Ag2Se (space group Pnma), (010) surface, 4.8 Å film
functional: DFT-r2SCAN
ionization energy: 5.79 eV

AgIn2PSe2 (space group I-4m2), (100) surface, 6.3 Å film
functional: DFT-r2SCAN
mean distance to the nearest neighbour: 2.562 Å
distance between the film's outermost nuclei: 4.862 Å
shortest distance between two atoms: 2.502 Å

Ni2B (space group I4/mcm, no. 140), substitutional Ta impurity at the Ni site, 1-in-16 replacement
functional: BEEF-vdW
density of states within about 0.4 eV of the Fermi level: 0.531 states/eV per atom

ordered Ga2.5Al0.5N2As (space group Cm, no. 8), substitutional P impurity at the N site (site 2 of 4), 1-in-12 replacement
functional: DFT-HSE06
calculated gap between filled and empty levels: 0.000 eV

Ti3Te2Se2 (space group Pm, no. 6)
functional: DFT-PBEsol
energy of formation: -1.04 eV/atom

YInAl6N8 (space group Pm, no. 6)
functional: DFT-HSE06
calculated widest gap near the Fermi level: 3.168 eV
calculated gap between filled and empty levels: 3.168 eV

Sr2CeO4 (space group Pbam)
functional: r2SCAN+D3(BJ)
calculated smallest direct gap: 2.741 eV

TlCrOsO6(11-20) surface (space group P312, no. 149), film thickness 7.6 Å
functional: DFT-HSE06
electron affinity: 5.94 eV

CoNiCu3Al5 (space group P4mm), Cd substituting for Al (site 5 of 5), 1 in 20
functional: r2SCAN+rVV10
remark: doubtful: it includes the strain energy of another functional's geometry
substitution energy: 1.18 eV

Nb2Ru2CN (space group Imma, no. 74)
functional: DFT-r2SCAN
volume: 12.1 Å³/atom

MgZr6Sn (space group P-6m2, no. 187), neutral Sn self-interstitial, 24 atoms per supercell
functional: DFT-PBEsol
density of states within about 0.4 eV of the Fermi level: 1.015 states/eV per atom

VRuGa (space group I4mm, no. 107)
functional: DFT-r2SCAN
lattice constant a: 3.015 Å
lattice constant c: 8.917 Å
density: 9.088 g/cm³
mean distance to the nearest neighbour: 2.558 Å
shortest distance between two atoms: 2.521 Å

Cs2MnF2Cl4(100) surface (space group I4/mmm, no. 139), film thickness 13.8 Å
functional: r2SCAN+rVV10
largest spin moment on one atom: 2.663 μB

CaAuSb(11-20) surface (space group P6_3mc, no. 186), film thickness 4.6 Å
functional: DFT-r2SCAN
remark: doubtful
calculated smallest direct gap: 1.083 eV

Mg2NbIr (space group F-43m)
functional: r2SCAN+rVV10
remark: doubtful: it includes the strain energy of another functional's geometry
energy of formation: -0.31 eV/atom

LiYB4H16 (space group P-42m, no. 111), neutral H monovacancy (site 1 of 3), 44 atoms per supercell
functional: r2SCAN+D3(BJ)
net spin moment of the cell: 1 μB
largest spin moment on one atom: 0.313 μB